According to r²SCAN+D3(BJ), Hf3PtSe8 (space group P-3m1, no. 164) has a calculated smallest direct gap of 1.293 eV. According to BLYP, ZnSnF6 (space group R-3) has a calculated smallest direct gap of 3.455 eV. According to DFT (LDA), carbon bisulfide (space group P42/mnm, no. 136) has a calculated smallest direct gap of 2.938 eV. According to MS-PBEl, HfPt2S6 (space group C2/m) has a calculated smallest direct gap of 1.496 eV.